Computed values

a collision-limit estimate on ωB97M(2)//PBE0-D3(BJ) run on gas-phase reaction In(SiCl3)Cl2 → InCl2 + SiCl3 (remark: not checked against measurements) finished: log₁₀ of the upper-bound high-pressure-limit rate coefficient in s⁻¹ at 200 °C = -8.8, log₁₀ of the upper-bound high-pressure-limit rate coefficient in s⁻¹ at 300 °C = -4.0, log₁₀ of the upper-bound high-pressure-limit rate coefficient in s⁻¹ at 400 °C = -0.6
a collision-limit estimate on ωB97M(2)//PBE0-D3(BJ) run on the gas-phase reaction PH2(SMe) → PH2 + SMe (remark: not checked against measurements) finished: log₁₀ of the upper-bound high-pressure-limit rate coefficient in s⁻¹ at 200 °C = -11.7, log₁₀ of the upper-bound high-pressure-limit rate coefficient in s⁻¹ at 300 °C = -6.5, log₁₀ of the upper-bound high-pressure-limit rate coefficient in s⁻¹ at 400 °C = -2.9
a collision-limit estimate on PBE0-D3(BJ) run on gas-phase reaction In(MeCp) → In + MeCp (remark: not checked against measurements; spin-orbit coupling is treated only roughly) finished: log₁₀ of the upper-bound high-pressure-limit rate coefficient in s⁻¹ at 200 °C = -15.2, log₁₀ of the upper-bound high-pressure-limit rate coefficient in s⁻¹ at 300 °C = -9.6, log₁₀ of the upper-bound high-pressure-limit rate coefficient in s⁻¹ at 400 °C = -5.7
a collision-limit estimate on ωB97M(2)//PBE0-D3(BJ) run on gas-phase reaction LaF → La + F (remark: not checked against measurements; spin-orbit coupling is treated only roughly; a ground state's spin is unsure) finished: log₁₀ of the upper-bound high-pressure-limit rate coefficient in s⁻¹ at 200 °C = -56.6, log₁₀ of the upper-bound high-pressure-limit rate coefficient in s⁻¹ at 300 °C = -44.0, log₁₀ of the upper-bound high-pressure-limit rate coefficient in s⁻¹ at 400 °C = -35.2
a collision-limit estimate on PBE0-D3(BJ) run on the gas-phase reaction Ti(SiH3)(OMe)3 → Ti(OMe)3 + SiH3 (remark: not checked against measurements) finished: log₁₀ of the upper-bound high-pressure-limit rate coefficient in s⁻¹ at 200 °C = -1.6, log₁₀ of the upper-bound high-pressure-limit rate coefficient in s⁻¹ at 300 °C = 2.2, log₁₀ of the upper-bound high-pressure-limit rate coefficient in s⁻¹ at 400 °C = 4.8
a collision-limit estimate on ωB97M-V//PBE0-D3(BJ) run on gas-phase reaction Zr(NMe2)4(NH2Me) → Zr(NMe2)4 + MeNH2 (remark: not checked against measurements) finished: log₁₀ of the upper-bound high-pressure-limit rate coefficient in s⁻¹ at 200 °C = 12.4
a collision-limit estimate on CCSD(T)//PBE0-D3(BJ) run on gas-phase reaction GaMe2F → GaMe2 + F (remark: not checked against measurements) finished: log₁₀ of the upper-bound high-pressure-limit rate coefficient in s⁻¹ at 200 °C = -45.8, log₁₀ of the upper-bound high-pressure-limit rate coefficient in s⁻¹ at 300 °C = -34.8, log₁₀ of the upper-bound high-pressure-limit rate coefficient in s⁻¹ at 400 °C = -27.1
a collision-limit estimate on PBE0-D3(BJ) run on gas-phase reaction Li(guan) → Li + guan, guan: N,N'-diisopropyl-2-dimethylamidoguanidinato (remark: not checked against measurements) finished: log₁₀ of the upper-bound high-pressure-limit rate coefficient in s⁻¹ at 200 °C = -20.9, log₁₀ of the upper-bound high-pressure-limit rate coefficient in s⁻¹ at 300 °C = -14.3, log₁₀ of the upper-bound high-pressure-limit rate coefficient in s⁻¹ at 400 °C = -9.7
a collision-limit estimate on r2SCAN-D4//PBE0-D3(BJ) run on the gas-phase reaction GaMe2(acac) → GaMe2 + acac, acac: acetylacetonato (remark: not checked against measurements) finished: log₁₀ of the upper-bound high-pressure-limit rate coefficient in s⁻¹ at 200 °C = -28.5, log₁₀ of the upper-bound high-pressure-limit rate coefficient in s⁻¹ at 300 °C = -19.9, log₁₀ of the upper-bound high-pressure-limit rate coefficient in s⁻¹ at 400 °C = -13.9
a collision-limit estimate on ωB97M-V//PBE0-D3(BJ) run on gas-phase reaction WCl5(NMe2) → WCl5 + NMe2 (remark: not checked against measurements; unsure, as CCSD(T) disagrees; spin-orbit coupling is treated only roughly) finished: log₁₀ of the upper-bound high-pressure-limit rate coefficient in s⁻¹ at 200 °C = -0.6, log₁₀ of the upper-bound high-pressure-limit rate coefficient in s⁻¹ at 300 °C = 2.8, log₁₀ of the upper-bound high-pressure-limit rate coefficient in s⁻¹ at 400 °C = 5.2
a collision-limit estimate on PBE0-D3(BJ) run on gas-phase reaction HfCp2F2 → HfCp2F + F (remark: not checked against measurements) finished: log₁₀ of the upper-bound high-pressure-limit rate coefficient in s⁻¹ at 200 °C = -47.3, log₁₀ of the upper-bound high-pressure-limit rate coefficient in s⁻¹ at 300 °C = -36.1, log₁₀ of the upper-bound high-pressure-limit rate coefficient in s⁻¹ at 400 °C = -28.2
a collision-limit estimate on ωB97M(2)//PBE0-D3(BJ) run on gas-phase reaction TeH(vinyl) → TeH + vinyl (remark: not checked against measurements; spin-orbit coupling is treated only roughly) finished: log₁₀ of the upper-bound high-pressure-limit rate coefficient in s⁻¹ at 200 °C = -11.5, log₁₀ of the upper-bound high-pressure-limit rate coefficient in s⁻¹ at 300 °C = -6.5, log₁₀ of the upper-bound high-pressure-limit rate coefficient in s⁻¹ at 400 °C = -3.0